Calculations on a neutral Sb-on-In antisite (site 1 of 3) in In3Ga4AlSb8 in Cm (48-atom cell) with r2SCAN meta-GGA yield an average displacement of first-nearest-neighbor atoms away from the defect site of 0.125 Å and a max. displacement of host atoms of 0.258 Å. With HSE06 hybrid DFT, we obtain for v(Zn) (q = 0) in ZnPVO5 in No. 15 (supercell size: 32 atoms) an average displacement of first-nearest-neighbor atoms away from the defect site of 0.172 Å and a max. displacement of host atoms of 0.255 Å. Calculations on V(P) (q = 0) (site 6 of 6) in indium gallium aluminum phosphide (In3GaAl2P6) in No. 6 (supercell size: 24 atoms) with r2SCAN meta-GGA yield an average displacement of first-nearest-neighbor atoms away from the defect site of -0.153 Å and a max. displacement of host atoms of 0.753 Å. With r2SCAN meta-GGA, we obtain for V(Sn) (q = 0) (next to 4 S and 2 Se) in TiSnS2Se2 in No. 8 (supercell size: 36 atoms) an average displacement of first-nearest-neighbor atoms away from the defect site of -0.242 Å and a max. displacement of host atoms of 1.560 Å. Calculations on Sn(Se) (q = 0) (site 1 of 4) in tin platinum selenide (SnPtSe4) in No. 164 (supercell size: 48 atoms) with r2SCAN+D3(BJ) yield an average displacement of first-nearest-neighbor atoms away from the defect site of 0.004 Å and a max. displacement of host atoms of 0.214 Å. Calculations on V(Sn) (q = 0) (site 2 of 2) in tin silicide (SnSi5) in No. 156 (supercell size: 36 atoms) with r2SCAN meta-GGA (remark: doubtful: a label or description may not fit the structure that was computed) yield an average displacement of first-nearest-neighbor atoms away from the defect site of -0.725 Å. Calculations on V(N) (q = 0) (next to 3 Sc and 3 Ti) in scandium titanium nitride (Sc3Ti5N8) in No. 166 (supercell size: 32 atoms) with r2SCAN meta-GGA yield an average displacement of first-nearest-neighbor atoms away from the defect site of 0.056 Å and a max. displacement of host atoms of 0.073 Å. With r2SCAN meta-GGA, we obtain for V(Ni) (q = 0) (next to 3 Al, 2 Ge and 8 Ni) in nickel aluminum germanide (Ni4AlGe) in No. 26 (supercell size: 24 atoms) an average displacement of first-nearest-neighbor atoms away from the defect site of -0.034 Å and a max. displacement of host atoms of 0.255 Å.